Q: What does mBJ give for Ti replacing Sc (TiSc) in Sc4AlN5 (I4/m) (1 in 12)?
A: The calculated maximum bandgap in the neighbourhood of the Fermi energy is 1.123 eV and the calculated E_gap (HOMO-LUMO) is 0.000 eV.

Q: What does hybrid DFT (HSE06) give for the (11-20) surface of HfNb2WN4 (P-6m2) (5.9 Å film)?
A: The calculated band-gap energy is 0.0 eV.